DFT (r2SCAN) gives Na2Ca2F7 (P-4m2) a depth of the opposite-spin VBM below the overall VBM of 0.02 eV and an energy separation between the spin-up and spin-down conduction band minima of 6.31 eV.